First-principles data

[rev-vdW-DF2] the reaction HCOOH* → COOH* + H* on Ru(0001) precovered with 1.3 cod per nm², 1.59 nm² cell, cod: 1,5-cyclooctadiene (remark: this method missed its lab check on clean surfaces' barriers): activation barrier relative to the adsorbed reactant = 0.22 eV, activation energy of the reverse reaction from the separately adsorbed products = 1.20 eV
[r2SCAN+rVV10//rev-vdW-DF2] reaction SiH(CH3)3* → SiH(CH3)2* + CH3* on Ir(111) precovered with 2.5 Me-amd per nm², 1.61 nm² cell, Me-amd: N,N'-dimethylacetamidinate (remark: the same calculation in rev-vdW-DF2 missed its lab check on clean surfaces' barriers): activation barrier relative to the adsorbed reactant = 1.89 eV, transition-state level on the energy profile, with the gas-phase reactant as zero = 1.24 eV
[rev-vdW-DF2] reaction RuCp2* → Ru(cyclo[CCHCHCHCH])(Cp)* + H* on Al-terminated RuAl(100) precovered with 22.3 Ru per nm², 1.61 nm² cell (remark: this method missed its lab check on clean surfaces' barriers; an adsorbate's ring lies on the surface, and has nearly left its metal; it may split as it lands; the program warned about an electronic state; the search may have missed a lower arrangement of the layer): activation barrier relative to the adsorbed reactant = 1.03 eV
[r2SCAN+rVV10//rev-vdW-DF2] elementary step SiH2CH3* → CH3* + SiH2* over Si/Ti-terminated C54-TiSi2(131) with lattice axes ordered a < b < c (remark: the same calculation in rev-vdW-DF2 missed its lab check; the saddle has no imaginary mode on a rigid slab): activation barrier relative to the adsorbed reactant = 0.53 eV
[rev-vdW-DF2] carbon-depositing step CHC* → CH* + C* on the (100) face of rhodium (remark: this method missed its lab check): activation barrier relative to the adsorbed reactant = 1.13 eV
[optB88-vdW//rev-vdW-DF2] reaction Co(acac)3* → Co(acac)2* + acac* on Co/Si-terminated CoSi2(110), acac: acetylacetonate (remark: the same calculation in rev-vdW-DF2 missed its lab check; DFT didn't follow the whole path): activation barrier relative to the adsorbed reactant = 0.67 eV, transition-state level on the energy profile, with the gas-phase reactant as zero = -1.34 eV
[rev-vdW-DF2] the reaction MoO2(acac)2* → MoO(acac)2* + O* on Mo(110) precovered with 24.0 B per nm², 1.75 nm² cell, acac: acetylacetonate (remark: this method missed its lab check on clean surfaces' barriers; a ligand has nearly left the adsorbed molecule; the barrier may be too high, as the path starts above the reactants' lowest state; the search may have missed a lower arrangement of the layer): activation barrier relative to the adsorbed reactant = 1.40 eV
[RPBE//rev-vdW-DF2] scission of Mo(PF3)6* into Mo(PF3)5* and PF3* on Si-terminated MoSi2 (112) in its tetragonal form, precovered with 3.6 I atoms per nm², 1.65 nm² cell (remark: the surface itself rearranges; only an estimate, as no saddle converged; the reactant is unbound in this method, so this means little): activation barrier relative to the adsorbed reactant = 5.26 eV
[r2SCAN+rVV10//rev-vdW-DF2] Al(CH3)3I* → Al(CH3)3* + I*, Al/Cu-terminated θ-CuAl2(101) (remark: the same calculation in rev-vdW-DF2 missed its lab check; only an estimate, as no saddle converged): activation barrier relative to the adsorbed reactant = 0.11 eV
[r2SCAN+rVV10//rev-vdW-DF2] CH3C(O)CHC(CH2)O elimination step Cu(CH3C(O)CHC(CH2)O)* ⟶ Cu* + CH3C(O)CHC(CH2)O* on an η2-CuAl(001) slab with mixed Al/Cu termination (lattice axes b < c < a) (remark: the same calculation in rev-vdW-DF2 missed its lab check): activation barrier relative to the adsorbed reactant = 0.95 eV
[rev-vdW-DF2] reaction Ni(dmap)2* → Ni(dmap)* + dmap* on Al/Ni-terminated NiAl(110) precovered with 7.3 CH3 per nm², 1.64 nm² cell, dmap: 1-dimethylamino-2-propoxide (remark: this method missed its lab check on clean surfaces' barriers; only an estimate, as no saddle converged; DFT didn't follow the whole path): activation barrier relative to the adsorbed reactant = 2.01 eV, transition-state level on the energy profile, with the gas-phase reactant as zero = 1.21 eV